α-TiPt by vdW-DF-cx -> spin moment of titanium 0.00 μ_B
Na₂Ti₂Sb₂O (I4/mmm) by rVV10 -> spin moment of titanium 0.30 μ_B